Simulation summary

With r2SCAN+U, we obtain for ScMoO3 (R-3, No. 148) a bulk elastic modulus of 194 GPa.
Calculations on La3Sc (Pm-3m) with r2SCAN+rVV10 yield a bulk elastic modulus of 32 GPa.
With r2SCAN+rVV10, we obtain for AgGaP2Se6 (Pbca, No. 61) a bulk elastic modulus of 20 GPa.
With r²SCAN, we obtain for orthorhombic perovskite TmNiO3 a bulk elastic modulus of 209 GPa.
Calculations on Na2Ga2S3 (C2/m, No. 12) with r2SCAN+rVV10 yield a bulk elastic modulus of 40 GPa.
With r2SCAN+rVV10, we obtain for Ba2CuO2I (P21/m, No. 11) a bulk elastic modulus of 33 GPa.
With r2SCAN+rVV10, we obtain for NiIn15Sb8P8 (C2, No. 5) a bulk elastic modulus of 56 GPa.
With r²SCAN, we obtain for simple cubic BaBiO3 a bulk elastic modulus of 122 GPa. As measured, BaBiO3 (C2/m) has a bulk modulus of 157 GPa (high-pressure X-ray diffraction).